Calculated properties

Calculations on ML PdS<sub>2</sub> contacted by CoSi<sub>2</sub> (110) with r²SCAN+rVV10 (remark: the sheet didn't stay whole) yield an unrelaxed W<sub>sep</sub> of 1.408 J m-2, an interlayer distance of 2.18 angstrom, a WF of the contact of 5.009 eV and a vacuum level with the sheet relative to that without it of 0.241 eV.
With r²SCAN+rVV10, we obtain for cubic perovskite SrMnO<sub>3</sub> (111) with a hexagonal Hf (0001) overlayer (remark: this method failed a lab check: work of separation) an interfacial work of separation of 5.03 J m-2.
With DFT (r2SCAN), we obtain for HfGa<sub>3</sub> deposited on 4H-SiC (0001) an energy per unit interface area of 1.59 J m-2.
Calculations on the junction between ZnS<sub>1−x</sub>Te<sub>x</sub> (x = 0.6875) and InAs<sub>1−x</sub>P<sub>x</sub> (x = 0.875) (substrate: InP(110)) with HSE06+SOC yield a ΔE<sub>v</sub> (ZnS<sub>0.3125</sub>Te<sub>0.6875</sub> relative to InAs<sub>0.125</sub>P<sub>0.875</sub>) of 0.094 eV, a calculated band gap of ZnS<sub>0.3125</sub>Te<sub>0.6875</sub> of 1.724 eV and a calculated band gap of InAs<sub>0.125</sub>P<sub>0.875</sub> of 1.244 eV.
In the lab, the interface of InP with InAs shows a conduction band offset of 0.5 eV (InP's edge is the higher). With r²SCAN+rVV10 with HSE06 band edges, we obtain for cubic InP (110) on cubic InAs (110), fit 2 (remark: this method missed its lab check) a ΔE<sub>v</sub> (InP relative to InAs) of -0.46 eV and a ΔE<sub>c</sub> (InP relative to InAs) of 0.63 eV.
With DFT (r2SCAN), we obtain for Nb<sub>3</sub>Ga deposited on 6H-SiC (000-1) an energy per unit interface area of 1.43 J m-2.
Calculations on the junction between K<sub>0.5</sub>Ag<sub>0.5</sub>Ta<sub>0.25</sub>Nb<sub>0.75</sub>O<sub>3</sub> and K<sub>x</sub>Ag<sub>1−x</sub>TaO<sub>3</sub> (x = 0.5) (substrate: KTaO<sub>3</sub>(001)) with a dielectric-dependent hybrid+SOC (remark: this method failed a lab check: barrier for electrons) yield a ΔE<sub>c</sub> (K<sub>0.5</sub>Ag<sub>0.5</sub>TaO<sub>3</sub> relative to K<sub>0.5</sub>Ag<sub>0.5</sub>Ta<sub>0.25</sub>Nb<sub>0.75</sub>O<sub>3</sub>) of 0.639 eV.
Calculations on chalcopyrite AgInTe<sub>2</sub> (001) with a tetragonal Pt<sub>3</sub>Ge (101) overlayer with r²SCAN+rVV10 yield a shortest nearest-neighbour distance across the interface of 2.60 angstrom and an interface dipole of 0.04 eV.